Calculated properties

Crystal; Symmetry; Functional; Result
Ce1 Np1 P4 Sr2; P2/m; HSE06; calculated band gap 0.93 eV
Mo2 Rh3 Zn1; P4/mmm; r²SCAN; "shear modulus μ 125 GPa; Young's modulus of elasticity 321 GPa; Poisson's ratio 0.29; ρ 11.1 g/cm³; bulk modulus of elasticity 249 GPa; elastic anisotropy (universal index) 0.52"